ZrTaMo2Ge2 (P4mm, No. 99) | r²SCAN | density: 10.00 g cm⁻³ | average nearest-neighbor distance: 2.686 Å | a-axis length: 3.745 Å | lattice parameter c: 7.211 Å | average Mo-site bond length (8 nearest neighbors): 2.679 Å
zinc aluminum telluride (ZnAl2Te4) (P-42m, No. 111) | r²SCAN | density: 4.853 g cm⁻³ | average nearest-neighbor distance: 2.647 Å | a-axis length: 5.943 Å | lattice parameter c: 6.100 Å | average Te-site bond length (3 nearest neighbors): 2.650 Å [experiment: ZnAl2Te4 (defect chalcopyrite, I-4): density 4.95 g/cm³ (structure assignment uncertain)]
NbPtGa (F-43m, No. 216) | r²SCAN | density: 10.85 g cm⁻³ | average nearest-neighbor distance: 2.610 Å | a-axis length: 6.027 Å | average Nb-site bond length (4 nearest neighbors): 2.610 Å
SrPb4Se4S (Immm, No. 71) | r²SCAN | density: 7.187 g cm⁻³ | average nearest-neighbor distance: 3.062 Å | a-axis length: 4.359 Å | unit-cell parameter b: 6.151 Å | lattice parameter c: 21.79 Å | average nearest-neighbor distance around Se (CN = 6): 3.089 Å